DFT results

ordered AlAs₀.₅Sb₀.₅ (No. 160) / HSE03 / calculated energy band gap: 1.02 eV
Tl₃AsSe₃ (No. 160), (11-20) facet, slab thickness = 14.7 Å / HSE06@PBE / calculated energy band gap: 1.33 eV; vs measured: bulk Tl3AsSe3 (R3m): band gap = 1.3 eV
SiO₂ (No. 9), (0 1 0) facet, slab thickness = 13.1 Å / HSE06@PBE / calculated energy band gap: 3.57 eV; vs measured: bulk SiO2 (phase not stated): band gap = 9.0 eV (300 K)
ordered W₀.₅Mo₀.₅S₁.₅Se₀.₅ (No. 8), ultrathin sheet, 2-layer / LDA / calculated energy band gap: 1.06 eV
alpha-TiNBr (No. 59) / PBE+D3(BJ) / calculated energy band gap: 0.60 eV
zirconium nitride (Zr₃N₄) (No. 220) / PBE / calculated energy band gap: 1.53 eV; vs measured: Zr3N4 (phase not stated): band gap = 2.2 eV (approximate value)
ordered W₀.₅Mo₀.₅Te₂, ultrathin sheet / r2SCAN / calculated energy band gap: 1.16 eV
zinc-blende TlBi, (1 1 0) facet, slab thickness = 9.7 Å / rVV10 / calculated energy band gap: 0.00 eV
B2 RhAl (No. 221), (1 1 0) facet, slab thickness = 6.4 Å / LDA / calculated energy band gap: 0.00 eV
lithium silver palladium hydride (LiAg₃Pd₂H₄) (No. 38), (0 1 0) facet, slab thickness = 4.6 Å / PBE / calculated energy band gap: 0.00 eV
ordered Cs₀.₅K₁.₅AgBi (No. 6) / HSE06 / calculated energy band gap: 1.11 eV
Hf4SeS7, sheet / WC / calculated energy band gap: 0.91 eV